Computed values

tetragonal Mg2WRh3 (space group P4/mmm), zinc replacing magnesium, 1-in-8 replacement | HSE06 | energy of substitution: 0.00 eV
orthorhombic InGa3P2As2 (space group Pmm2), neutral missing arsenic atom (next to 4 Ga), supercell of 32 atoms | mTASK | net μ_spin per cell: 1 μ_B | largest atomic spin magnetic moment: 0.176 μ_B
Ce2Pd2Cd (space group P4/mbm), (100) surface, 3.8 Å film | PBEsol | average nearest-neighbor distance: 2.713 Å | slab thickness d between the centres of the outermost atoms: 2.693 Å | smallest interatomic separation: 2.684 Å
trigonal CaAg2Se2 (space group P-3m1), (11-20)-oriented surface, 8.6 Å thin film | r2SCAN+D4 | electron affinity χ: 3.62 eV
CuGaAl (space group P4/nmm) | r2SCAN+D3(BJ) | ΔHf: -0.15 eV per atom
tetragonal Y4Sc3 (space group I4/mmm), (1 0 1)-oriented surface, 13.6 Å thin film | HSE06 | N(E) within ~0.2 eV of EF: 1.267 states/eV per atom
Ti4Pd (space group I4/mmm) | PBEsol | N(E) within ~0.2 eV of EF: 1.363 states/eV per atom
orthorhombic Ta2WSn (space group Ama2) | HSEsol (remark: doubtful: it includes the strain energy of another functional's geometry) | energy relative to the composition-weighted average of W3Sn and Ta3Sn in their Pm-3n forms: -90.01 meV atom⁻¹
La3NOS2 (space group C2/m), Se substituting for S (6-fold site), 1 in 8 | r²SCAN | theoretical maximum gap around the Fermi energy: 2.266 eV | theoretical energy gap between occupied and unoccupied states: 2.266 eV
SrCaAg3 (space group Cmcm) | HSE06 (remark: doubtful: it includes the strain energy of another functional's geometry) | ΔHf: -0.26 eV per atom
orthorhombic Pd3Ag2Sn (space group Cmmm), (0 1 0)-oriented surface, 12.3 Å thin film | HSE06 | N(E) within ~0.2 eV of EF: 0.188 states/eV per atom
Cr2AlC (space group R-3m) | HSE12s | magnetization M: 1.36 μB/atom
trigonal strontium arsenide (space group P-3m1) | B3PW91 | theoretical maximum gap around the Fermi energy: 1.541 eV | theoretical energy gap between occupied and unoccupied states: 1.541 eV
La2Ir (space group P-3m1), (10-10) surface, 10.9 Å film | HSE06 (remark: doubtful: it includes the strain energy of another functional's geometry) | surface energy σ: 0.90 J m⁻²
cubic W3Ag (space group Pm-3m), neutral missing tungsten atom, supercell of 32 atoms | r²SCAN | mean radial displacement of the defect's first coordination shell (positive outward): -0.016 Å | largest displacement of a host atom: 0.099 Å
monoclinic MgCdHg8S8Se2 (space group C2) | r²SCAN | ΔHf: -0.40 eV per atom